An O atom (bonded to 2 In and 1 Ga; 3.02 Å from the defect) at an O vacancy holding two H (charge +2; as one H on metal and a hydroxyl; the missing O was bonded to 2 In and 1 Zn; nearest metals In at 2.1 Å, Zn at 2.1 Å, In at 2.2 Å, Ga at 2.9 Å and Zn at 3.4 Å) in amorphous InGaZnO4 (cooled at 3 K/ps) was studied in LAK on r2SCAN geometries (remark: such values missed their lab check; a learned potential made the glass), where its C_Q(¹⁷O) equals 4.64 MHz.